Calculated properties

r2SCAN+rVV10 predicts that La₁₀Ge₃Se₇ (C2/m, no. 12) has a ħω_p of 3.31 eV, a Fermi velocity vF (rms) of 5.79 ×10⁵ m/s, a product of electrical resistivity ρ and carrier mean free path λ of 26.6 ×10⁻¹⁶ Ω m², an ωp,min of 3.18 eV, a largest intraband plasma frequency of 3.41 eV and a ρλ product along the best axis of 25.0 ×10⁻¹⁶ Ω m². r²SCAN gives Li2PbMgCl6 (R3) an average volume per atom of 22.7 Å³/atom.